{"compound": "elemental phosphorus", "space_group": "Pa-3, #205", "method": "r2SCAN+D3(BJ)", "median optical excitation energy [eV]": 3.979}
{"compound": "Sc2In2As3F3", "space_group": "C2, #5", "system": "lattice parameters set to Sc2In2P3F3 values", "method": "DFT-r2SCAN", "median optical excitation energy [eV]": 3.097}
{"compound": "Sn3PbO8", "space_group": "Pm, #6", "system": "+2% (001) biaxial strain, out-of-plane dimension fixed", "method": "DFT (LDA)", "median optical excitation energy [eV]": 5.204}
{"compound": "tetragonal yttrium orthoniobate", "space_group": "I41/a, #88", "system": "biaxial ε_∥ = +2%, (001) plane", "method": "DFT-r2SCAN", "median optical excitation energy [eV]": 8.469, "mean in-plane stress (negative in compression) [GPa]": 6.227}